First-principles data

formula & system & theory & remark & result \\
\hline
Si(100)-(2×1) with H-Si-Si-H surface dimers (one H per dimer atom) & reaction MoCl5 → MoCl5* (in which the surface's Si-Si bond parts), 1.18 nm² cell & HSE06-D3(BJ)//r2SCAN+rVV10 & not checked against measurements; other bonds change too & reaction energy (from the separated reactants to the adsorbed products) -0.87 eV \\
a-SiO$_{2}$ & reaction Si-O + HBr → Si-Br + H-O of one molecule with one Si-O bond, at one 1.61 Å bond picked as typical, with the attacked Si bonded to 4 O, and the leaving O to 2 Si at an angle of 158° to the bond & PBE0-D3(BJ) on r2SCAN+rVV10 geometries & the same calculation in r2SCAN+rVV10 missed its lab check on reaction energies; a learned potential made the glass & reaction energy (from the free gas and the empty glass, negative if favourable) 1.19 eV \\
Ge(100)-p(2×2) (bare surface, buckled dimers) & reaction GeCl4 → GeCl3* + Cl*, 1.28 nm² cell & r2SCAN+rVV10 & not checked against measurements & reaction energy (from the separated reactants to the adsorbed products) -2.48 eV \\
elementary step CCCCC(ads) → CCCC(ads) + C(ads) on tetragonal WSi$_{2}$(112) with Si termination & - & optB88-vdW//rev-vdW-DF2 & not checked against measurements; the surface itself rearranges & reaction energy (each species adsorbed separately) 0.84 eV \\
surface reaction TiF$_{2}$* + H* → TiF* + HF* on the Al-terminated Al$_{3}$Ti(110) surface & - & r2SCAN+rVV10//rev-vdW-DF2 & this method puts whole depositions too far uphill & reaction energy (each species adsorbed separately) 2.03 eV \\
the reaction CCH2CH2CCCH2CHC* + O* → CCH2CH2CCCHCHC* + OH* on Ir(111) & - & rev-vdW-DF2 & not checked against measurements & reaction energy (each species adsorbed separately) 0.32 eV \\
surface dissociation step Ti(NH$_{3}$)Br* + * → Ti(NH$_{2}$)Br* + H* on N/Ti-terminated TiN(100) & - & rev-vdW-DF2 & this method puts whole depositions too far uphill & reaction energy (each species adsorbed separately) -0.79 eV \\
elementary step CH$_{3}$NH$_{2}$* + * → CH$_{2}$NH$_{2}$* + H* on Ru(0001) & - & rev-vdW-DF2 & not checked against measurements & reaction energy (each species adsorbed separately) -0.22 eV \\
reaction (EtCp)* → cyclo[C(CHCH3)CHCHCHCH]* + H* on Si-terminated IrSi(011) (axes b < a < c) & - & rev-vdW-DF2 & not checked against measurements & reaction energy (each species adsorbed separately) -0.13 eV \\
otherwise clean Si(001)-(2×1) with one C substituent in the nearest equivalent top site unbonded to the site & reaction H* + H* → H2(g) (recombinative desorption) at neighbouring atoms of two dimers in one row (Si-H and Si-H), 2.36 nm² cell & rev-vdW-DF2//r2SCAN+rVV10 & not checked against measurements; a bare dimer is flat rather than buckled in some state; a state with two lone dangling bonds may have a lower, spin-polarized form & reaction energy (to the separated products) 1.55 eV; reaction energy (to the adsorbed products, before desorption) 1.91 eV \\
the reaction CH3C(CH)(CH3)N* → CH3C(CH)CH3* + N* on Si-terminated hexagonal MoSi2(10-11) & - & RPBE//rev-vdW-DF2 & not checked against measurements & reaction energy (each species adsorbed separately) 0.22 eV \\
elementary step SiH$_{2}$Cl$_{2}$* + * → SiHCl$_{2}$* + H* on Mo(110) & - & RPBE//rev-vdW-DF2 & not checked against measurements & reaction energy (each species adsorbed separately) -0.27 eV \\
transfer of one hydrogen atom from adsorbed MoO$_{2}$(NH)Br to the Mo/N-terminated β-Mo$_{2}$N(001) surface to leave adsorbed MoO$_{2}$NBr & - & r2SCAN+rVV10//rev-vdW-DF2 & this method puts whole depositions too far uphill; the program warned about an electronic state & reaction energy (each species adsorbed separately) 0.32 eV \\
decomposition of chemisorbed or physisorbed AlHCl2 to surface-bound AlCl2 and H on Al/Co-terminated CoAl(110) & - & RPBE//rev-vdW-DF2 & this method puts whole depositions too far uphill & reaction energy (each species adsorbed separately) -0.10 eV \\
(0001) surface of β-Si$_{3}$N$_{4}$ with 6.0 OH and 6.0 NH groups per square nanometre & reaction O-H* + Hf(OtBu)4 → O-Hf(OtBu)3* + tBuOH (Hf(OtBu)4 = tetrakis(tert-butoxo)hafnium), 1.50 nm² cell & rev-vdW-DF2//r2SCAN+rVV10 & not checked against measurements; the slab has a lower form & reaction energy (from the separated reactants to the adsorbed products) -1.27 eV; reaction energy (from the separated reactants to the separated products) -0.78 eV; desorption energy of the gaseous product 0.49 eV \\
elementary step C$_{2}$H$_{4}$* + * → CH$_{2}$CH* + H* on W(110) & - & r2SCAN+rVV10//rev-vdW-DF2 & not checked against measurements & reaction energy (each species adsorbed separately) -0.75 eV \\
CH$_{3}$NCH$_{2}$* dissociation to CH$_{3}$NCH* and H* on NiSi(010) with mixed Ni/Si termination (indexed with b < a < c) & - & optB88-vdW//rev-vdW-DF2 & not checked against measurements & reaction energy (each species adsorbed separately) 0.20 eV \\
CH$_{3}$OH(ads) → CH$_{2}$OH(ads) + H(ads) on Al-terminated RuAl(100) & - & r2SCAN+rVV10//rev-vdW-DF2 & not checked against measurements & reaction energy (each species adsorbed separately) 0.15 eV \\
a-Al$_{2}$O$_{3}$ (7.2 OH/nm²) & reaction O-H* + Hf(NMe2)4 → O-Hf(NMe2)3* + HNMe2 (Hf(NMe2)4 = tetrakis(dimethylamido)hafnium) at a full inhibitor layer of bis(dimethylamino)dimethylsilane (bound by SiMe2(NMe2)2 + H* → SiC4H12N* + C2H7N; 1.8 per nm²), less one molecule per cell,, 1.11 nm² cell & HSE06-D3(BJ)//r2SCAN+rVV10 & not checked against measurements; one patch of a glass that a learned potential made; other bonds change too; the slab has a lower form & reaction energy (from the separated reactants to the adsorbed products) -3.29 eV; reaction energy (from the separated reactants to the separated products) -1.77 eV \\
elementary step CH$_{3}$CHOH* + * → CH$_{3}$CHO* + H* on Cu(111) & - & r2SCAN+rVV10//rev-vdW-DF2 & not checked against measurements & reaction energy (each species adsorbed separately) -0.34 eV \\
C$_{2}$H$_{5}$(ads) → CH$_{3}$CH(ads) + H(ads) on Si-terminated TaSi$_{2}$(10$\bar{1}$2) & - & r2SCAN+rVV10//rev-vdW-DF2 & not checked against measurements & reaction energy (each species adsorbed separately) 0.25 eV \\
dissociation of Al(N(CH$_{3}$)$_{2}$)2F* into Al(N(CH$_{3}$)$_{2}$)F* and N(CH$_{3}$)$_{2}$* on Al-terminated γ-TiAl(110) & - & r2SCAN+rVV10//rev-vdW-DF2 & this method puts whole depositions too far uphill; the slab's lower magnetic state isn't used & reaction energy (each species adsorbed separately) 0.42 eV \\
elementary step HCOOH* + * → CHOH* + O* on Rh(211) & - & r2SCAN+rVV10//rev-vdW-DF2 & not checked against measurements; the slab's lower magnetic state isn't used & reaction energy (each species adsorbed separately) -0.15 eV \\
reaction AlH2(Me-amd)* → AlH(Me-amd)* + H* on Al/Ir-terminated IrAl(110) & Me-amd: N,N'-dimethylacetamidinate & RPBE//rev-vdW-DF2 & this method puts whole depositions too far uphill; a bond is so stretched that an adsorbate may be little more than its pieces & reaction energy (each species adsorbed separately) -0.16 eV \\